Calculated properties

MACE-MPA-0 (machine-learned potential) run on TaPd3 (space group Pmmn) finished: lowest ω_opt(Γ) (< 0 if imaginary) = 78.09 cm^-1
r2SCAN+rVV10 run on Hf3ZrSe8 (space group P-3m1) finished: lowest ω_opt(Γ) (< 0 if imaginary) = 14.93 cm^-1
r²SCAN run on C15 Laves phase TaV2, ε_biax = -0.8% in the (111) plane finished: lowest ω_opt(Γ) (< 0 if imaginary) = 156.8 cm^-1
EAM (force field) run on PtAg3 (space group Pm-3m), uniaxial strain ε = +3% along [111] finished: lowest ω_opt(Γ) (< 0 if imaginary) = 90.60 cm^-1
HSE06 run on LaNb2Ru3 (space group P4/mmm), ε_biax = +1.6% in the (100) plane finished: lowest ω_opt(Γ) (< 0 if imaginary) = 59.90 cm^-1
MACE-MPA-0 (machine-learned potential) run on Hf2CrMn3 (space group R-3m), uniaxial strain ε = +0.75% along [1-100] finished: lowest ω_opt(Γ) (< 0 if imaginary) = 128.5 cm^-1
LDA run on GaAl3As2Sb2 (space group P3m1) finished: lowest ω_opt(Γ) (< 0 if imaginary) = 43.75 cm^-1
PET-OMat-S (machine-learned potential) run on TiNi3Al2 (space group P4/mmm) finished: lowest ω_opt(Γ) (< 0 if imaginary) = 117.7 cm^-1
EAM (force field) run on Ti3Au (space group P4/mmm) (remark: doubtful: it relaxed to a cell whose proportions differ from the given one's by over 8%) finished: lowest ω_opt(Γ) (< 0 if imaginary) = 79.42 cm^-1
PBEsol run on Ta3Nb4 (space group I4/mmm), +1.5% biaxial strain in the (110) plane finished: lowest ω_opt(Γ) (< 0 if imaginary) = 33.87 cm^-1
r²SCAN run on LaPtBiO6 (space group P312) finished: lowest ω_opt(Γ) (< 0 if imaginary) = 96.08 cm^-1
PBEsol run on HgZn3S3Se (space group P3m1) finished: lowest ω_opt(Γ) (< 0 if imaginary) = 29.04 cm^-1
PET-MAD-S 1.6 (machine-learned potential) run on Ta3MoC4 (space group Pmmm) finished: lowest ω_opt(Γ) (< 0 if imaginary) = -128.6 cm^-1
rVV10 run on AgNCO (space group Cmcm), +1.6% biaxial strain in the (010) plane finished: lowest ω_opt(Γ) (< 0 if imaginary) = 26.57 cm^-1
PBEsol run on LaRu2Al2 (space group I4/mmm) finished: lowest ω_opt(Γ) (< 0 if imaginary) = 102.2 cm^-1
PBEsol run on SrPd4O8 (space group R-3m) finished: lowest ω_opt(Γ) (< 0 if imaginary) = -160.2 cm^-1
PBEsol run on Na2YScS4 (space group P-3m1) finished: lowest ω_opt(Γ) (< 0 if imaginary) = 43.83 cm^-1, orientation-averaged phonon thermal conductivity at 300 K = 4.184 W/(m K), lattice thermal conductivity perpendicular to the c axis at 300 K = 5.457 W/(m K), lattice thermal conductivity in the c direction at 300 K = 1.640 W/(m K), average lattice thermal conductivity of the isotopically pure crystal at 300 K = 4.196 W/(m K)
PBEsol run on Sr3Ag2Cd2P4 (space group P-3m1) finished: lowest ω_opt(Γ) (< 0 if imaginary) = 46.50 cm^-1
HSE06 run on MoPt3 (space group Pmmn), +1.6% biaxial strain in the (100) plane finished: lowest ω_opt(Γ) (< 0 if imaginary) = 78.96 cm^-1
r²SCAN run on RbNaMgO2 (space group C2/c), +3% biaxial strain in the (001) plane, other dimensions held finished: lowest ω_opt(Γ) (< 0 if imaginary) = 52.21 cm^-1, average high-frequency dielectric constant = 2.826, n∞ (orientational average) = 1.681
PBEsol run on CdHg4Te5 (space group Imm2) finished: lowest ω_opt(Γ) (< 0 if imaginary) = 19.63 cm^-1
PBEsol run on LiRuAs (space group P-62m) finished: lowest ω_opt(Γ) (< 0 if imaginary) = 144.2 cm^-1
SevenNet-0 (machine-learned potential) run on Ca3BeN2O (space group P4/mmm) finished: lowest ω_opt(Γ) (< 0 if imaginary) = 116.4 cm^-1
LDA run on Al4AsSb3 (space group I-42m) finished: lowest ω_opt(Γ) (< 0 if imaginary) = 71.51 cm^-1
PBEsol run on TaRuNiCu (space group Pmmm), ε_biax = -0.8% in the (001) plane finished: lowest ω_opt(Γ) (< 0 if imaginary) = 145.4 cm^-1
r²SCAN run on Ga2AlB2Sb5 (space group R3m) finished: lowest ω_opt(Γ) (< 0 if imaginary) = 37.83 cm^-1
r²SCAN run on TiMoSi4C6 (space group Pmm2) finished: lowest ω_opt(Γ) (< 0 if imaginary) = 100.8 cm^-1
PBEsol run on ZrNbSiC (space group P6_3mc) finished: lowest ω_opt(Γ) (< 0 if imaginary) = 94.47 cm^-1, ρab (phonon-limited, 300 K) = 25.74 micro-ohm cm, phonon-induced electrical resistivity in the c direction at 300 K = 28.54 micro-ohm cm, λe-ph = 0.530, electronic mean free path ℓ at 300 K = 5.047 nm
SG4 run on In4As2PSb (space group I-4) finished: lowest ω_opt(Γ) (< 0 if imaginary) = 43.42 cm^-1
r²SCAN run on LT-ZrMo2O8 finished: lowest ω_opt(Γ) (< 0 if imaginary) = 31.43 cm^-1, average high-frequency dielectric constant = 3.462, n∞ (orientational average) = 1.861
r²SCAN run on NbAu3 (space group P4/nmm) finished: lowest ω_opt(Γ) (< 0 if imaginary) = -52.66 cm^-1
PBEsol run on Ag2CdSiS4 (space group Pmn21), +3.6% shear strain between [010] and [100] finished: lowest ω_opt(Γ) (< 0 if imaginary) = 33.20 cm^-1